{"compound": "Pb3 S2 Se4 Zn3", "space_group": "Cm", "method": "DFT-PBEsol", "cell volume per atom [Å³ per atom]": 27.8}
{"compound": "O6 Pb1 Sb2", "space_group": "P3̄1m", "system": "under uniaxial strain of +1.5% in the [11̄00] direction, other dimensions fixed", "method": "DFT-PBEsol", "harmonic average of the effective mass of holes over crystal directions [m_0]": 0.682, "strain energy E_s [meV/atom]": 2.035, "tension-positive uniaxial stress [GPa]": 3.319}